PBEsol gives CaZnSe2 (space group P3m1, no. 156) a density of 3.925 g/cm³, a mean distance to the closest neighbouring atom of 2.530 Å, a unit-cell edge length a of 4.222 Å, a cell length c of 7.220 Å and a ⟨d⟩ from the Ca site to its 4 NNs of 2.755 Å.